{"formula": "GaIn2Pd4Sr", "sg": "R-3m, rhombohedral", "xc": "r²SCAN", "formation energy from the elements [eV atom⁻¹]": -0.62}
{"formula": "Y9Mg4Ir", "sg": "P63/mmc", "xc": "r²SCAN", "formation energy from the elements [eV atom⁻¹]": -0.26}
{"formula": "Au3CuLa2", "sg": "Fmmm, orthorhombic", "xc": "r²SCAN", "formation energy from the elements [eV atom⁻¹]": -0.75}
{"formula": "Sn4ZnMg3Sr2", "sg": "P-4m2, tetragonal", "xc": "r²SCAN", "formation energy from the elements [eV atom⁻¹]": -0.44}
{"formula": "NaFr2Sb", "sg": "P63/mmc, hexagonal", "xc": "r²SCAN+rVV10", "formation energy from the elements [eV atom⁻¹]": -0.51}
{"formula": "BeCdSe2", "sg": "Cm, monoclinic", "xc": "r²SCAN", "formation energy from the elements [eV atom⁻¹]": -0.80}
{"formula": "In2Ti3HfC2", "sg": "P3m1, trigonal", "xc": "r²SCAN", "formation energy from the elements [eV atom⁻¹]": -0.78}
{"formula": "Al8Y", "sg": "Pnma, orthorhombic", "xc": "r²SCAN", "formation energy from the elements [eV atom⁻¹]": -0.13}
{"formula": "Ir4MoTi5", "sg": "P4/mmm, tetragonal", "xc": "r²SCAN", "formation energy from the elements [eV atom⁻¹]": -0.78}
{"formula": "GaAg2Se3", "sg": "Cc, monoclinic", "xc": "r²SCAN+rVV10", "formation energy from the elements [eV atom⁻¹]": -0.31}
{"formula": "TlNpO5C", "sg": "P63/mmc, hexagonal", "xc": "r²SCAN+U", "formation energy from the elements [eV atom⁻¹]": -2.26}
{"formula": "Ir4RhCo", "sg": "Cmc21, orthorhombic", "xc": "r²SCAN", "formation energy from the elements [eV atom⁻¹]": 0.03}
{"formula": "CaY2Mg6", "sg": "P6/mmm", "xc": "r²SCAN", "formation energy from the elements [eV atom⁻¹]": -0.06}
{"formula": "Eu3SiO6", "sg": "Cmc21, orthorhombic", "xc": "r²SCAN", "formation energy from the elements [eV atom⁻¹]": -3.30}
{"formula": "Ag7Ga5", "sg": "C2/m", "xc": "r²SCAN", "formation energy from the elements [eV atom⁻¹]": 0.03}
{"formula": "NiCuTe2", "sg": "P-4m2, tetragonal", "xc": "r²SCAN+rVV10", "formation energy from the elements [eV atom⁻¹]": -0.09}
{"formula": "Np3YCs4S8", "sg": "R-3m, rhombohedral", "xc": "r²SCAN+rVV10", "formation energy from the elements [eV atom⁻¹]": -1.99}
{"formula": "NpScO4", "sg": "Cmmm, orthorhombic", "xc": "r²SCAN", "formation energy from the elements [eV atom⁻¹]": -3.50}
{"formula": "Al2AuCuTe4", "sg": "Pmn21, orthorhombic", "xc": "r²SCAN+rVV10", "formation energy from the elements [eV atom⁻¹]": -0.34}
{"formula": "C6H5ClN2O", "sg": "P21/c", "xc": "r²SCAN+rVV10", "formation energy from the elements [eV atom⁻¹]": -0.20}
{"formula": "BiLa5", "sg": "Cmmm, orthorhombic", "xc": "r²SCAN", "formation energy from the elements [eV atom⁻¹]": -0.36}
{"formula": "YCuGeTe3", "sg": "Pnma", "xc": "r²SCAN+rVV10", "formation energy from the elements [eV atom⁻¹]": -0.63}
{"formula": "LaAuGa2Al4", "sg": "P4/mmm", "xc": "r²SCAN", "formation energy from the elements [eV atom⁻¹]": -0.54}
{"formula": "YMgAlSe4", "sg": "Imma", "xc": "r²SCAN+rVV10", "formation energy from the elements [eV atom⁻¹]": -1.51}
{"formula": "C28H37N3O9", "sg": "P1, triclinic", "xc": "r²SCAN+rVV10", "formation energy from the elements [eV atom⁻¹]": -0.31}
{"formula": "Sr4AsI5", "sg": "C2/m, monoclinic", "xc": "r²SCAN+rVV10", "formation energy from the elements [eV atom⁻¹]": -1.86}
{"formula": "Cu7O20Te2S2", "sg": "P-1, triclinic", "xc": "r²SCAN", "formation energy from the elements [eV atom⁻¹]": -0.83}
{"formula": "C13H14N4O4", "sg": "P-1, triclinic", "xc": "r²SCAN+rVV10", "formation energy from the elements [eV atom⁻¹]": -0.22}
{"formula": "SbO2F", "sg": "C2/c", "xc": "r²SCAN", "formation energy from the elements [eV atom⁻¹]": -1.69}
{"formula": "Pd2ScSi2", "sg": "Cmc21, orthorhombic", "xc": "r²SCAN", "formation energy from the elements [eV atom⁻¹]": -0.82}
{"formula": "PaInRbCl6", "sg": "P-31c, trigonal", "xc": "r²SCAN+rVV10", "formation energy from the elements [eV atom⁻¹]": -2.00}
{"formula": "CaAlSi2", "sg": "P-3m1", "xc": "r²SCAN", "formation energy from the elements [eV atom⁻¹]": -0.36}